{"compound": "(011̄5)-oriented palmierite-type Ba₃Nb₂O₈ surface", "space_group": "No. 166", "system": "terminated by O over 2 O", "method": "DFT (r2SCAN)", "energy of occupied surface states above the valence band maximum [eV]": 0.25, "lowest empty surface level below the bottom of the conduction band [eV]": 0.27, "azimuthally averaged tensile surface stress [N/m]": 0.7}
{"compound": "La-Al compound LaAl₄", "space_group": "No. 139", "system": "(101) facet, terminated by half a layer of La over Al", "method": "DFT (r2SCAN)", "vacuum work function [eV]": 3.2}
{"compound": "zirconium oxide Zr₄O", "space_group": "No. 148", "system": "(0001) facet, terminated by O over 3 Zr and 3 Zr", "method": "DFT (r2SCAN)", "vacuum work function [eV]": 3.8}
{"compound": "wurtzite aluminum nitride", "system": "defect pair of a H interstitial and Sc on the Al site", "method": "hybrid DFT (HSE06)", "transition level ε(1+/1−) measured from the VBM [eV]": 3.21, "transition level ε(1+/1−) measured down from the CBM [eV]": 2.39}